Calculated properties

At the PBE0 level, LaScO3 [#161] shows an ion-clamped dielectric constant of 4.28, a lowest optical phonon frequency at Γ of 85 cm-1, a wavenumber of the highest vibrational mode at the Brillouin zone center with TO–LO splitting of 694 cm-1 and a mean polar phonon frequency of 130 cm-1.
At the r2SCANh level, CuAlSiAs2S [#20] shows an ion-clamped dielectric constant of 8.68, a lowest optical phonon frequency at Γ of 73 cm-1 and a wavenumber of the highest vibrational mode at the Brillouin zone center with TO–LO splitting of 457 cm-1.
At the HSE06, on the structure from r2SCAN+U level, FeSbO4 [#65] shows an ion-clamped dielectric constant of 4.66.
According to r2SCAN, Mg2TeS [#33] has an ion-clamped dielectric constant of 4.52.
According to HSEsol, CsZn2AlTe4 [#13] has an ion-clamped dielectric constant of 4.78, a lowest optical phonon frequency at Γ of 27 cm-1 and a wavenumber of the highest vibrational mode at the Brillouin zone center with TO–LO splitting of 350 cm-1.
At the r2SCAN level, Rb3Bi2SbF12 [#33] shows an ion-clamped dielectric constant of 2.60, a lowest optical phonon frequency at Γ of 27 cm-1 and a wavenumber of the highest vibrational mode at the Brillouin zone center with TO–LO splitting of 535 cm-1.
At the r2SCANh level, Cs2CdZnAu2Te4 [#21] shows an ion-clamped dielectric constant of 5.46, a lowest optical phonon frequency at Γ of 18 cm-1 and a wavenumber of the highest vibrational mode at the Brillouin zone center with TO–LO splitting of 196 cm-1.
According to r2SCAN, MgNb2O6 [P42/mnm] has an ion-clamped dielectric constant of 5.40, a lowest optical phonon frequency at Γ of -110 cm-1 and a wavenumber of the highest vibrational mode at the Brillouin zone center with TO–LO splitting of 864 cm-1.
According to r2SCAN, Na2SnGeI3Br3 [#11] has an ion-clamped dielectric constant of 4.44.
At the HSE06 level, MoO3 [#19] shows an ion-clamped dielectric constant of 4.91, a lowest optical phonon frequency at Γ of 70 cm-1 and a wavenumber of the highest vibrational mode at the Brillouin zone center with TO–LO splitting of 1027 cm-1. When MoO3 (Pnma) is measured, the electronic permittivity is 5.31.
According to r2SCAN, Ca3GeO [Pnma] has an ion-clamped dielectric constant of 12.95, a lowest optical phonon frequency at Γ of 27 cm-1, a wavenumber of the highest vibrational mode at the Brillouin zone center with TO–LO splitting of 429 cm-1 and a mean polar phonon frequency of 136 cm-1.
According to r2SCAN, Mg2Si2As3P [#5] has an ion-clamped dielectric constant of 8.46, a lowest optical phonon frequency at Γ of 93 cm-1, a wavenumber of the highest vibrational mode at the Brillouin zone center with TO–LO splitting of 475 cm-1 and a mean polar phonon frequency of 327 cm-1.
At the r2SCAN+U level, Na3Li2Cu3Ti4O12 [#63] shows an ion-clamped dielectric constant of 4.94, a lowest optical phonon frequency at Γ of 35 cm-1, a wavenumber of the highest vibrational mode at the Brillouin zone center with TO–LO splitting of 772 cm-1, an ω_min of the polar optical modes of 141 cm-1 and a zero-frequency birefringence of 2.43.
At the r2SCAN level, SiO2 [#82] shows an ion-clamped dielectric constant of 2.21, a lowest optical phonon frequency at Γ of -45 cm-1 and a wavenumber of the highest vibrational mode at the Brillouin zone center with TO–LO splitting of 1271 cm-1. Experiment gives SiO2 (amorphous) an electronic permittivity of 2.13.
According to r2SCAN0, orthorhombic Ba2SiO4 has an ion-clamped dielectric constant of 3.11, a lowest optical phonon frequency at Γ of 48 cm-1 and a wavenumber of the highest vibrational mode at the Brillouin zone center with TO–LO splitting of 1012 cm-1.
At the HSE06, on the structure from r2SCAN+U level, FeVO4 [P-1] shows an ion-clamped dielectric constant of 6.91.